DFT results

Within DFT (r2SCAN), oxygen vacancy containing a single hydrogen atom, amorphous InGaZnO₄, 3 K/ps cooling (avg. over sites) (remark: a learned potential made the glass; not checked against measurements; the RPA puts such levels lower in energy; leaves out sites that trap nothing, so probably too deep for the whole film; some of its traps are shallow in r2SCAN, and may ionise in a larger cell) is found to have an E_c − ε(+1/-1) of -0.94 eV and a +1/-1 defect level depth below the conduction band edge (positive = below E_C), after any hop to a lower-energy site in each charge state of -1.03 eV.